Simulation summary

Crystal; Space group; System; Functional; Remark; Result
Nb3Pd; No. 223; -; HSE06; -; mean density of states in a window of roughly ±0.2 eV centred on EF 0.877 states/eV per atom
Na3HgF6; No. 146; at p = 4 GPa; HSE12s; doubtful: the average over energy may be far from the value at the Fermi level itself, and can even change the other way; mean density of states in a window of roughly ±0.2 eV centred on EF 0.967 states/eV per atom
Mg5Sn3Se8; No. 166; -; EV93; -; computed smallest direct gap 1.030 eV
PdIn2; No. 140; (100) plane strained biaxially by +1.6%; PBEsol; -; softest optical mode frequency at q = 0 (negative if unstable) 74.61 cm-1